Calculated properties

Zr₀.₅Y₀.₅N in Fm-3m, No. 225, statistically disordered mixed crystal | r2SCAN | enthalpy of mixing -0.1 meV atom⁻¹ | regular solution parameter Ω -0.001 eV per shared site | net spin magnetization 0.00 μ_B/atom | mass per unit volume 6.55 g/cm³ | deviation from Vegard's law, (V − V_Vegard)/V_Vegard -1.0 %
Ge₀.₇₅Sn₀.₂₅S in Pnma, No. 62, statistically disordered mixed crystal | r2SCAN+rVV10 | enthalpy of mixing 5.0 meV atom⁻¹ | regular solution parameter Ω 0.053 eV per shared site | mass per unit volume 4.38 g/cm³ | deviation from Vegard's law, (V − V_Vegard)/V_Vegard 0.5 %